crystal  symmetry  system  functional  remark  result
Co1 Pt1 W1  #44  -  HSE06 hybrid DFT  -  average DOS within approximately ±0.2 eV of the Fermi level 0.463 states/eV per atom; mean magnitude of the group velocity on the Fermi surface 6.475 10⁵ m/s
(100)-oriented Cu1 Pd2 Sc1 surface  #139  10.1 Å thick film  DFT-LDA  -  average DOS within approximately ±0.2 eV of the Fermi level 0.451 states/eV per atom
Y3Rh2In  P4/mmm  (110) surface, 9.5 Å film  rev-vdW-DF2  doubtful  average DOS within approximately ±0.2 eV of the Fermi level 0.782 states/eV per atom
rutile-type tungsten(IV) oxide  -  -  OFR2  -  average DOS within approximately ±0.2 eV of the Fermi level 0.257 states/eV per atom